Sc3AlO6 [Ia-3, cubic] | r²SCAN | mean atomic volume: 11 Å³ per atom
Sb8Te3 [R-3m, rhombohedral] | rev-vdW-DF2 | theoretical density: 6.42 g cm⁻³ | energy above the convex hull of competing phases: 6 meV per atom | N(EF): 0.07 per eV per atom
Tb2FeGa6 [Fm-3m] | r²SCAN | formation energy from the elements: -0.5 eV per atom
Ag2MgGeO4 [Pc, monoclinic] | r²SCAN | mean atomic volume: 14 Å³ per atom